Task: estimate the rev-vdW-DF2 result for the step in which surface-bound cyclopentadienyl reacts with one O adatom to leave the CCHCHCHCH ring and OH bound to Rh(100) (remark: not checked against measurements).
Answer: reaction energy (each species adsorbed separately) 0.80 eV

Q: What does rev-vdW-DF2 give for the band of the Si-N stretch of NH2 bonded to Si (2 modes per cell) at the reacting site after the step N-H* + HfCp(NMe2)3 → N-Hf(C5H5)(NMe2)2* + HNMe2 on β-Si3N4(0001) with 6.0 NH2 and 6.0 NH per nm² (1.5 nm² cell) (remark: not checked against measurements; the product may have lower forms)?
A: The infrared intensity (per cell, field normal to the surface) is 2.1 km/mol.

Q: What does r2SCAN on HSE06 geometries give for C on Al's site next to Ge on Al's site in α-Al2O3 (R-3c) (charge +1, spin 1/2, about C3 symmetry, nucleus: O with 1 C at 1.39 Å and 3 Al at 1.97 to 2.16 Å, 1.39 Å from the atom with the most spin, mean of 3 alike) (remark: in a test radical the isotropic part was over 25% off the all-electron value)?
A: The isotropic ¹⁷O hyperfine coupling a is -22.1 MHz and the axial ¹⁷O hyperfine coupling b (A∥ = a + 2b) is -13.7 MHz.

Task: estimate the RPBE on rescaled r2SCAN geometries result for a free-standing [111] NW (diameter 0.57 nm) of cubic AlOs (Pm-3m, cubic) (10 atoms per unit cell, composition Al5Os5) (remark: partly reconstructed from the ideal cut; functionals differ widely on its moments).
Answer: largest atomic magnetic moment 0.21 μB, lowest atomic magnetic moment (negative if opposed to the largest) -0.01 μB and net sum of the atomic magnetic moments (per 10-atom cell) 0.56 μB

Task: estimate the r²SCAN result for Al on Si's site next to Zr on Si's site in alpha-quartz SiO2 (P3221) (charge 0, C1 symmetry, atom: the defect's Al, with 4 O as neighbours).
Answer: on-site force constant (stiffest axis, with all other atoms held) 38.2 eV/Å², on-site force constant (middle axis, with all other atoms held) 28.8 eV/Å² and on-site force constant (softest axis, with all other atoms held) 14.8 eV/Å²

Task: estimate the r2SCAN ΔSCF on r2SCAN+rVV10 geometries result for an N atom (bonded to 3 C, and to Co of the surface) of intact adsorbed NEt3 on adsorbate-free Co(0001) (1.19 nm⁻² coverage) (remark: not checked against measurements).
Answer: initial-state part of the N 1s shift (relative to N bonded to 3 C in gaseous NEt3, after adding the adsorbate-free surface's work function) 2.80 eV

Task: estimate the HISS result for N on As's site next to interstitial H in zinc-blende GaAs (F-43m) (net spin 0 μB at charge +1 and 1 μB at charge 0) (remark: such values missed their lab check).
Answer: emission width at 0 K (electron capture at charge +1) 0.12 eV and emission width at 0 K (hole capture at charge 0) 0.21 eV

Task: estimate the r2SCAN+rVV10 result for the etch step (*Ge)GeCl3 + *Ge-Cl → *Ge + *Ge + GeCl4(g) (GeCl4 leaving, with a neighbour's Cl; once the site has reacted with 2 Cl2) on Si0.5Ge0.5(100)-(2×1), with one Cl on each dimer atom (at a site where one Ge atom starts bonded to Cl at 2.17, Cl at 2.17, Cl at 2.18, Ge at 2.57 Å, 1.22 nm² cell) (remark: this method missed its lab check on barriers; a lower path may exist; includes the strain of a crowded layer; one random arrangement of the alloy).
Answer: activation barrier (from an intermediate) 0.56 eV and reverse barrier (from the adsorbed products) 0.81 eV